DFT results

CoPd7 (Fm-3m) was studied in PET-OMat-S (machine-learned potential), where its softest optical mode frequency at q = 0 (negative if unstable) equals 65.76 1/cm.

CaIr2O6 (P-31m) was studied in LDA, where its density of electronic states g(E) within roughly 0.2 eV on either side of the Fermi level equals 0.868 states/eV per atom, its degree of spin polarisation around EF equals 40.51 % and its maximum atom-resolved spin moment equals 0.526 μB.

Ti2CuC (P63/mmc) was studied in SevenNet-l3i5 (machine-learned potential), where its C44 equals 67.27 GPa, its isotropic Poisson ratio (VRH) equals 0.292, its polycrystalline longitudinal sound velocity equals 6.290 km s⁻¹, its transverse sound velocity vt of the polycrystalline aggregate equals 3.411 km s⁻¹ and its Debye characteristic temperature from elastic data equals 481.6 K.

Hf3Se4Te2 (C2/m) (under biaxial strain of -4.5% in the (100) plane, other dimensions fixed) was studied in MGGAC, where its computed band gap equals 0.00 eV.

Within PET-OMat-S (machine-learned potential), Sn2Si3 (C2/m) is found to have a ΔEf of 0.12 eV per atom.

K2TeO3 (P321) was studied in MACE-MPA-0 (machine-learned potential), where its incompressibility equals 23 GPa.

Within PBEsol+DMFT, TiTa3 (P4/nmm) is found to have a largest long-lived d-shell local moment in the paramagnetic state of 0.311 μB, a maximum equal-time d-shell moment of 1.659 μB and a ratio of the quasiparticle effective mass to the band mass of 1.101.

Within HSE06+D3(BJ), WReS4 (P-6m2) is found to have a ΔEf of -0.70 eV per atom.